We ran transition-state theory on ωB97M-V//r2SCAN+rVV10 on the reaction O-H* + Ru(dmbd)(CO)3 → O-Ru(CO)3(dmbd·H)* (Ru(dmbd)(CO)3 = tricarbonyl(2,3-dimethylbutadiene)ruthenium) at a full inhibitor layer of acetic acid (bound by AcOH + OH* → C2H3O2* + H2O; 0.7 per nm²) on methylated amorphous SiO₂ with 2.8 × 10¹⁴ Si-CH₃/cm² and 1.4 × 10¹⁴ OH/cm² (SiOCH model) (1.45 nm² slab cell, gas phase at 10 Pa) (remark: not checked against measurements; an unconfirmed saddle; one patch of a glass that a learned potential made; the product can fall back, so it assumes a further step that takes 1 s; the slab may have a lower form; with estimated vibrations) and found that its log10 of the net rate per site in s⁻¹, ignoring competing reactions (150 °C) is -33.4, its log10 of the net rate per site in s⁻¹, ignoring competing reactions (250 °C) is -29.9 and its log10 of the net rate per site in s⁻¹, ignoring competing reactions (350 °C) is -27.6.
We ran transition-state theory on ωB97M-V//r2SCAN+rVV10 on the reaction EtOH → OEt* + H* (by O-H scission, opening one of the surface's Si-N bonds; EtOH = ethanol) on β-Si₃N₄(0001) slab carrying 6.0 OH and 6.0 NH surface groups per nm² (1.50 nm² slab cell, gas phase at 10 Pa) (remark: r2SCAN+rVV10 missed its lab check on sticking probabilities; the product can fall back, so it assumes a further step that takes 1 s; the slab has a lower form; with estimated vibrations) and found that its log10 of the net rate per site in s⁻¹, ignoring competing reactions (150 °C) is -19.3, its log10 of the net rate per site in s⁻¹, ignoring competing reactions (250 °C) is -16.4, its log10 of the net rate per site in s⁻¹, ignoring competing reactions (350 °C) is -15.8 and its log10 of the net rate per site in s⁻¹, ignoring competing reactions (450 °C) is -15.4.